DFT results

## hexagonal Zn<sub>3</sub>Ag<sub>2</sub>Ca (P6/mmm)
r²SCAN results
rigidity modulus: 32 GPa
Young modulus: 83 GPa